Computed values

| Compound | Symmetry | Case | Theory | Remark | Result |
|---|---|---|---|---|---|
| clean (111) surface of copper | - | RuO4 adsorbed on a full inhibitor layer of diethyl sulfide (bound by Et2S → C4H9S* + ½ H2; 2.7 per nm²), less one molecule per cell,, surface cell area 1.48 nm², p = 10 Pa | transition-state theory on rev-vdW-DF2//r2SCAN+rVV10 | not checked against measurements; with estimated vibrations | log10 of the fractional coverage of physisorbed or chemisorbed intact molecules in equilibrium with the gas at 250 °C, not counting reactions 0.0 |
| free pair of neutral technetium and gold atoms | - | energetically most favorable electronic state identified | scalar-relativistic r2SCAN | - | ΔE from the lowest to the next-lowest electronic configuration found at R = 1.5 Å 0.17 eV; ΔE from the lowest to the next-lowest electronic configuration found at R = 1.6 Å 0.82 eV; ΔE from the lowest to the next-lowest electronic configuration found at R = 1.8 Å 0.29 eV; ΔE from the lowest to the next-lowest electronic configuration found at R = 2 Å 0.36 eV; ΔE from the lowest to the next-lowest electronic configuration found at R = 2.2 Å 0.49 eV |
| zincblende boron nitride | - | Si at the B position, charge state +1, free-carrier scattering neglected | PBEsol (partly with r2SCAN force constants) + T-matrix and Boltzmann transport | the same calculation in r2SCAN missed its lab check on dopants that give free carriers; the defect's scattering is probably a little low | defect concentration nd that lowers κL by 10% at 300 K 9.6e+18 cm⁻³; defect concentration nd that lowers κL by 50% at 300 K 1.9e+20 cm⁻³ |
| hcp Ru(0001) / C2/m CuAl(010) junction | - | stack given from the bottom upwards, 11:1 matched surface cells, coherency strain up to 2.7%, azimuthal misorientation 5° between successive crystals' close-packed rows | RPBE | the same calculation in r2SCAN missed its lab check; an idealized interface; a lower structure may exist | Wad (CuAl on Ru) 3.44 J/m^2 |
| hydrogenated amorphous silicon carbon nitride (SiCN:H) with 39 at.% H (model composition Si36N22C28H54) | - | reaction Si-CH3 + HF → Si-F + CH4 of one molecule with one Si-CH3 bond, product geometry after breaking one typical 1.87 Å bond that joined the target Si (neighbors: 2 N, 2 C) to the leaving C (neighbors: 3 H, 1 Si, angles to this bond 107°, 111° and 115°) | r2SCAN+rVV10 | the glass is a bond-switching model | Si(attacked)–F(molecule) distance 1.61 angstrom |
| rhombohedral perovskite lanthanum aluminate | - | H interstitial, charge +1, C1 symmetry, atom: the defect's H, with 1 O and 2 La as neighbours | r2SCAN | - | Einstein wavenumber ν̃_E in the stiffest direction with the remaining atoms held fixed 3189 cm^-1; middle principal Einstein frequency of the atom with the rest of the lattice held fixed 1142 cm^-1; single-atom vibrational frequency in the softest direction with all other atoms frozen 968 cm^-1 |
| 4H-silicon carbide | - | Nb at the Si position, Si_k site, net magnetic moment 0 μB when the charge is +1 and 1 μB when it is 0 | r2SCAN | such values missed their lab check | relaxation energy in charge state +1, from the equilibrium geometry of charge state 0 0.35 eV; electron–phonon coupling strength (Huang–Rhys factor) in charge state +1, from the geometry of charge state 0 6.7; effective phonon energy at charge +1, +1/0 configuration coordinate 43 meV; relaxation energy in charge state 0, from the equilibrium geometry of charge state +1 0.32 eV; electron–phonon coupling strength (Huang–Rhys factor) in charge state 0, from the geometry of charge state +1 6.4; effective phonon energy at charge 0, +1/0 configuration coordinate 40 meV |
| dried amorphous SiO2, with strained, exposed Si and 1.4 free OH per nm² | - | reaction O-H* + PCl3 → O-PCl2* + HCl, 1.45 nm² cell, gas at 10 Pa | transition-state theory on HSE06-D3(BJ)//r2SCAN+rVV10 | r2SCAN+rVV10 missed its lab check on sticking probabilities; one patch of a glass that a learned potential made; the slab has a lower form; with estimated vibrations | decadic logarithm of the rate coefficient in s⁻¹ for reaction out of the adsorbed state at 250 °C -3.0 |
| Pd2As | P-62m | r2SCAN structure | r2SCAN + SOC + Boltzmann transport with a constant mean free path | not checked against measurements | orbital MR (B ⊥ I, Bλ = 100 T nm, three-axis average) 2.1 %; orbital MR (B ⊥ I, Bλ = 1000 T nm, three-axis average) 55 %; orbital Δρ/ρ (B ∥ I, three-axis average, Bℓ = 100 T nm) 0.84 %; orbital Δρ/ρ (B ∥ I, three-axis average, Bℓ = 1000 T nm) 14 % |
| reaction MoBr* → Mo* + Br* on Mo/N-terminated β-Mo2N(001) | - | - | rev-vdW-DF2 | this method puts whole depositions too far uphill | ΔEr (each adsorbed species calculated separately) 0.19 eV |
| gas-phase dissociation i-C3F7⁺ → CF3CF⁺ + CF3 | - | parent molecule: heptafluoroisopropyl radical | ωB97M-V//ωB97X-D3(BJ) | not checked against measurements | energy of dissociation at 0 K 4.18 eV |
| the reaction Ta((CH3)3CN)(N(CH3)2)2(NH)* → Ta((CH3)3CN)(N(CH3)2)2* + NH* on N-terminated ε-TaN(10-11) | - | - | r2SCAN+rVV10//rev-vdW-DF2 | the same calculation in rev-vdW-DF2 missed its lab check | intrinsic activation energy of the surface step, from the adsorbed reactant 0.72 eV |
| ZnMe2 adsorbed on bare Co(0001) | - | adsorbed as the whole molecule, 1.19 per square nanometre | r2SCAN+rVV10 | at best metastable, as a reacted form is lower in r2SCAN+rVV10 | deformation energy of the surface 0.48 eV; adsorbate strain energy (distortion/interaction analysis) 1.40 eV; adsorbate-slab interaction energy, excluding deformation energies -2.95 eV; E_ads,nl (nonlocal dispersion part of the adsorption energy) -0.38 eV |
| CH2CHC* → CHCHC* + H* on Ni/Si-terminated NiSi(111) | - | - | optB88-vdW//rev-vdW-DF2 | not checked against measurements | ΔEr (each adsorbed species calculated separately) -0.20 eV |
| HfO2(001) (monoclinic, clean surface) | - | ordered monolayer of the phosphonic acid C11H25O3P (R-PO(OH)2 → RPO3H* + H*, R = undecyl, H* on a surface anion) | r2SCAN+rVV10 on rev-vdW-DF2 geometries | this kind of calculation missed its lab check; at one density or more, includes a rearrangement of the surface; at one density or more, protons moved, so the layer isn't quite the equation's product | energetically most favourable coverage on a per-molecule basis, of 2.53 and 3.79 2.53 molecules/nm² |
| silicon | Fd-3m | twin lamella with a thickness of 3d (d = interplanar spacing) on (111), interface pair recurring every 57 Å | TASK on r2SCAN geometries | not checked against measurements; a shift away from the gap comes only from the repetition | calculated decrease in band gap 0.007 eV; valence band maximum relative to that of the perfect crystal 0.043 eV; conduction band offset relative to the perfect crystal (positive upward) 0.036 eV |
| gaseous WOF4(OMe2) | - | name: (dimethyl ether)tetrafluorooxotungsten | ωB97X-D3(BJ) | - | shortest center-to-ligand W-O distance 1.672 angstrom; longest center-to-ligand W–O distance 2.342 angstrom; distance from the tungsten centre to a ligand fluorine atom 1.863 angstrom; F-W-F bond angle (min.) 88 degrees; largest F–W–F bond angle 159 degrees; smallest angle between W–F and W–O bonds at the same W atom 79 degrees |
| the aqueous cleavage of the Si-Si bond of Si(NH2)3-SiH3 (a cluster model of silicon-rich nitride) by HF | - | 3 further explicit waters, etchant at 1 mol/L, associative path | r2SCAN-D4/SMD//B3LYP-D4 | this method missed its lab check | ΔG(INT3, adduct) vs. separated reactants at 25 °C -64.7 kJ/mol; relative Gibbs energy of TS4 (Si-F bond forming, 25 °C, separated reactants = 0) -16.5 kJ/mol; G_rel of the 4th intermediate (adduct, 25 °C, separated reactants as reference) -57.1 kJ/mol; Gibbs energy of the fifth transition state relative to the separated reactants (Si-Si breaks, 25 °C) -17.4 kJ/mol; Gibbs energy of the fifth intermediate relative to the separated reactants (with the bond broken and a new group on the center, 25 °C) -65.9 kJ/mol; Gibbs energy of the sixth transition state relative to the separated reactants (H transfer, 25 °C) -67.9 kJ/mol |
| borophosphosilicate glass with three B and two P to 14 Si (modelled as Si28B6P4O75) | - | reaction P-O + H2 → P-H + H-O of one molecule with one P-O bond, lowest found in a search over such bonds | rev-vdW-DF2 on r2SCAN+rVV10 geometries | barely checked against measurements; the glass is a bond-switching model; probably about 0.2 eV too low, to judge by coupled cluster on molecules; a higher saddle may lie on the way; the H passes by way of another atom | reaction barrier measured from the free molecule and the empty glass 1.01 eV |
| InGaZnO4 (amorphous, low density, 4.75 g/cm³) | - | O atom (bonded to 1 Ga and 2 Zn; 3.34 Å from the defect) at an O vacancy holding two H (charge +2; as one H on metal and a hydroxyl; the missing O was bonded to 1 In and 3 Zn; nearest metals Zn at 1.9 Å, In at 1.9 Å, Zn at 2.0 Å, Zn at 3.1 Å and Zn at 3.2 Å) | r2SCAN | such values missed their lab check; a learned potential made the glass | NQCC C_Q for ¹⁷O 4.78 MHz; electric field gradient asymmetry parameter 0.51 |
| hfac adsorbed on Ir(211) | - | hfac: hexafluoroacetylacetonate | rev-vdW-DF2 | this method missed its lab check | formation energy relative to H2O(g), CH4(g), HF(g) and H2(g) 7.69 eV |
| gaseous Ti(iPr)Cl3⁻ | - | doublet, anion of: trichloro(isopropyl)titanium | ωB97X-D3(BJ) | - | largest Cl–Ti–Cl bond angle 116 degrees |
| Si-doped antipolar orthorhombic Pbca HfO2 with 6.25% of the cation sites occupied by Si | - | zero pressure, one Hf30Si2O64 SQS | LDA | not checked against measurements | calculated bandgap energy (counting any defect levels) 3.79 eV |
| TaSi2 | P6222 | dissolved Au, rich limits set by the pure elements or spontaneous vacancies, ignoring other compounds | r2SCAN | this method missed its lab check | equilibrium activation energy Q for diffusion via Si vacancies in the Ta-rich limit, measured from its lowest-energy site 2.15 eV; Si-rich equilibrium activation enthalpy of diffusion via V_Si, with its most stable site as the zero of energy 2.84 eV |